Calculated properties

DFT-r2SCAN predicts that triclinic LaMgN3 (P-1) has an electrons per atom (filled shells, La 5d) of 1.6, a band centre from the Fermi level (filled shells, La 5d) of -3.41 eV, an electrons per atom (filled shells, La 4f) of 0.3, a band centre from the Fermi level (filled shells, La 4f) of -2.18 eV, an electrons per atom (filled shells, N 2p) of 3.8 and a band centre from the Fermi level (filled shells, N 2p) of -4.48 eV.

DFT-r2SCAN predicts that cubic TaFe4Co (F-43m) has an electrons per atom (filled shells, Ta 5d) of 4.1, a band centre from the Fermi level (filled shells, Ta 5d) of -2.82 eV, an electrons per atom (filled shells, Fe 3d) of 6.8, a band centre from the Fermi level (filled shells, Fe 3d) of -2.60 eV, an electrons per atom (filled shells, Co 3d) of 7.7 and a band centre from the Fermi level (filled shells, Co 3d) of -2.60 eV.

DFT-r2SCAN predicts that rhombohedral NaBa3IrO6 (R-3c) has an electrons per atom (filled shells, Ba 5p) of 5.8, a band centre from the valence band top (filled shells, Ba 5p) of -12.00 eV, an electrons per atom (filled shells, Ir 5d) of 6.3, a band centre from the valence band top (filled shells, Ir 5d) of -4.36 eV, an electrons per atom (filled shells, O 2p) of 5.1 and a band centre from the valence band top (filled shells, O 2p) of -3.01 eV.

DFT-r2SCAN predicts that monoclinic CoIrSb6 (C2/m) has an electrons per atom (filled shells, Co 3d) of 8.0, a band centre from the valence band top (filled shells, Co 3d) of -1.98 eV, an electrons per atom (filled shells, Ir 5d) of 8.2, a band centre from the valence band top (filled shells, Ir 5d) of -3.32 eV, an electrons per atom (filled shells, Sb 5s) of 1.7 and a band centre from the valence band top (filled shells, Sb 5s) of -9.65 eV.